Calculated properties

crystal, space group, case, method, calculated bandgap [eV], observed
RuWO4, I41md, -, PBEsol+SOC, 0.00, -
Tl3AsSe3, R3m, -, TASK, 1.34, band gap 1.3 eV
Pb2ZnO2I2, C2/m, in the Pb2CdO2I2 lattice, GW (G0W0 from r²SCAN), 3.06, -
CdSiPBi, I212121, "uniaxially strained by +2.4% along [010], zero transverse strain", HSE06, 0.19, -
In3Au4Sn, Im-3m, -, HSE06, 0.00, -
ScTi2PtN, I4/mcm, -, HSE06, 0.00, -
Al3GaN2P2, Cmm2, -, r2SCAN, 0.00, -
Ag2CuSbTe4, I-42m, "+2% uniaxial strain along [100], other dimensions held", r2SCAN, 0.00, -